First-principles data

Task: estimate the PBEsol result for dilute-limit Cr incorporation in β-Nb2C [P-31m].
Answer: E_sol(Cr_Nb) 0.95 eV, solution energy of Cr on the Nb site at saturation 0.95 eV and relaxation volume of Cr on the Nb site -5.9 Å3